Computed values

amorphous phase of In₂O₃, reaction In-O + H2 → In-H + H-O of one molecule with one In-O bond, at a typical 2.24 Å In–O bond (attacked In with CN = 6 to O, leaving O bound to 4 In, angles 97°, 99° and 111° to the bond), bare site without the molecule by r²SCAN+rVV10 (remark: a learned potential made the glass) -> Bader charge of the attacked In 1.93 e, Bader charge of the leaving O -1.31 e